Within HSE12s, Ba2NiF6(10-10) surface (P-3m1, #164) (film thickness 9.9 Å) is found to have a largest spin moment on one atom of 1.825 μB.
Within optB88-vdW, the point defect Mo_Pt^0 in Mo6PtAl (P-4m2, #115) (32-atom cell, chemical potentials of the pure elements) (remark: doubtful: it includes the strain energy of another functional's geometry) is found to have a formation energy of 0.83 eV.
Within HISS, Zn2CdTe3 (Cmc2_1, #36) is found to have a calculated band gap of 2.30 eV.
Ba5Ca (Amm2, #38) was studied in r2SCAN+SOC, where its density of states within about 0.2 eV of the Fermi level equals 1.461 states/eV per atom.
AlAsO4(100) surface (Cmmm, #65) (film thickness 6.0 Å) was studied in PBEsol, where its surface energy equals 1.99 J/m².
Within PET-OMat-S (machine-learned potential), the point defect Na_Sr in BaSr2Pd (Cmcm, #63) (1 in every 12 substituted) is found to have a substitution energy of 0.29 eV.
The point defect Be_Cu in Sr2CuO3 (Immm, #71) (1 in every 5 substituted) was studied in r2SCAN+SOC (remark: doubtful: the average over energy may be far from the value at the Fermi level itself, and can even change the other way), where its density of states within about 0.4 eV of the Fermi level equals 0.127 states/eV per atom.
Within HSE06, the point defect Si_N in Sr2H3NO6 (P-62m, #189) (16.7% Si-doped) is found to have a calculated widest gap near the Fermi level of 4.639 eV, a calculated gap between filled and empty levels of 0.338 eV, a net spin moment of the cell of 1 μB and a largest spin moment on one atom of 0.221 μB.
Within HSE06, Pb substituting for Sr (site 2 of 2) in Ba3Sr4O7 (Immm) (1 in 8) is found to have a lattice constant a of 3.771 Å, a lattice constant b of 5.319 Å, a lattice constant c of 26.57 Å, a mean distance from the doped site to its 6 nearest neighbours of 2.739 Å and a change in volume per atom of 0.751 %.
Within HSE06, YbCuSb(11-20) surface (P6_3mc, #186) (film thickness 4.5 Å) (remark: doubtful: this k-mesh is coarse for a metal; 4f levels left out) is found to have an ionization energy of 4.15 eV.
Within LDA, the point defect Mn_Cu in C16 Al2Cu (25% Mn-doped) is found to have a density of states within about 0.4 eV of the Fermi level of 0.509 states/eV per atom, a spin polarisation near the Fermi level of -5.25 %, a net spin moment of the cell of 1.034 μB and a largest spin moment on one atom of 0.944 μB.
Within PET-MAD-S 1.6 (machine-learned potential), Nb7AlB6 (P-1) (close pair) is found to have an interaction energy of the pair (negative for attraction) of 0.065 eV.
Within r2SCAN, FeAl6Si2(10-10) surface (P-62m, #189) (film thickness 5.8 Å) is found to have a magnetic moment of 0.21 μB per atom.
The point defect Ti_Bi in Na2TaBiO6 (R3, #146) (1 in every 4 substituted) was studied in r2SCAN, where its lattice constant a equals 5.540 Å, its lattice constant c equals 13.73 Å, its mean distance from the doped site to its 6 nearest neighbours equals 1.964 Å and its change in volume per atom equals -1.735 %.
Within r2SCAN, Ga4Al2AsSb5 (C2) is found to have a volume of 27.9 Å³ per atom.
The point defect Ta_Sc in Sc2SbSe (R-3m, #166) (1 in every 14 substituted) was studied in N12, where its density of states within about 0.4 eV of the Fermi level equals 0.464 states/eV per atom.